{"compound": "InGaAl2N4", "space_group": "Amm2", "system": "v_Ga⁰ defect, 32-atom cell", "method": "LDA", "total magnetic moment per cell [Bohr magnetons]": 2.999, "largest atomic spin magnetic moment [Bohr magnetons]": 0.743}
{"compound": "Bi2Se2Te", "space_group": "R3m", "system": "freestanding sheet, 2 layers", "method": "HSE06+D3", "average nearest-neighbor distance ⟨dNN⟩ [Å]": 2.961, "height difference Δz between the highest and lowest atoms [Å]": 17.13, "average spacing between neighboring layers [Å]": 10.06}
{"compound": "WAl", "system": "(001) film, about 11 Å thick, with Ga for the outermost Al", "method": "PBEsol", "WF [eV]": 4.01}
{"compound": "copper germanium sulphide", "space_group": "Cm", "method": "vdW-DF3-opt2", "near-Fermi-level density of states (DOS, window half-width ≈ 0.4 eV) [states/eV per atom]": 0.141}
{"compound": "TiSnS4", "space_group": "P2221", "method": "DD-RSH-CAM", "calculated largest Eg near the Fermi energy [eV]": 3.039, "calculated electronic gap between occupied and empty levels [eV]": 3.039}
{"compound": "Zr4ZnInC2", "space_group": "P-6m2", "system": "(11-20) surface plane, 6.6 Å film", "method": "HSE06", "remark": "doubtful: it includes the strain energy of another functional's geometry", "surface energy per unit area [J m⁻²]": 1.95}
{"compound": "LuSeO3F", "space_group": "P21/m", "system": "(010) surface, 10.3 Å film", "method": "HISS", "calculated minimum direct band gap [eV]": 6.033}
{"compound": "CoNiCu2", "space_group": "P3m1", "method": "r²SCAN", "remark": "doubtful: it includes the strain energy of another functional's geometry", "E_f [eV atom⁻¹]": 0.03}
{"compound": "Cs2MgBr4", "space_group": "I4/mmm", "method": "r²SCAN", "CBM effective mass [m₀]": 0.38}
{"compound": "Hf2ZrAl", "space_group": "P4/mmm", "system": "v_Zr⁰ defect, 32-atom cell", "method": "optPBE-vdW", "near-Fermi-level density of states (DOS, window half-width ≈ 0.4 eV) [states/eV per atom]": 0.858}
{"compound": "Sc5AgSe8", "space_group": "I-4m2", "system": "Lu_Sc defect (4-fold site), 1 in 10", "method": "HSE06", "calculated largest Eg near the Fermi energy [eV]": 2.137, "calculated electronic gap between occupied and empty levels [eV]": 2.137}
{"compound": "ScCu5Ga6Si", "space_group": "Cm", "system": "close pair", "method": "BLYP", "remark": "doubtful: it includes the strain energy of another functional's geometry", "E_int of the pair (< 0 for attraction) [eV]": 0.084}
{"compound": "Li6Be3Si2Ge", "space_group": "Imm2", "method": "optB88-vdW", "calculated band-gap energy [eV]": 0.35}
{"compound": "VCrGe2O8", "space_group": "Imm2", "method": "PBEsol", "enthalpy of mixing ΔH_mix from the I41md end members CrGeO4 and VGeO4 [meV per atom]": -5.968, "Poisson's ratio νH in the Hill approximation": 0.281, "polycrystalline longitudinal sound velocity [km s⁻¹]": 8.603, "transverse sound velocity vt of the polycrystalline aggregate [km s⁻¹]": 4.749, "Debye characteristic temperature from elastic data [K]": 744.2}
{"compound": "RuPdGaAl", "space_group": "F-43m", "method": "MACE-MPA-0 (machine-learned potential)", "bulk elastic modulus [GPa]": 193}
{"compound": "ZrCoSi", "space_group": "P4/nmm", "system": "(100) surface, 9.3 Å film", "method": "PBEsol+DMFT", "maximum PM-phase persistent d-shell moment [Bohr magnetons]": 0.153, "max. d-shell μ_inst [Bohr magnetons]": 1.399, "ratio of the quasiparticle effective mass to the band mass": 1.159}